Computed values

Crystal & Case & Method & Remark & Difference between the polarities in the two interfaces' mean electron barrier (polarized up minus down) [eV] & Energy difference between the polarities (polarized up minus down) [J/m²] & Voltage on the top electrode that makes both polarities equally stable (to first order) [V] \\
\hline
a shorted capacitor of polar (Pca21) HfO2 (001) between W(110) electrodes & 8 cation planes thick, bcc W strained to fit the film, abrupt single-domain model, polarization counted from cubic fluorite, with 1/2 O removed and 1/2 N added for each outermost cation at its top interface & r2SCAN+rVV10 & not checked against measurements & -0.52 & 0.14 & -0.13 \\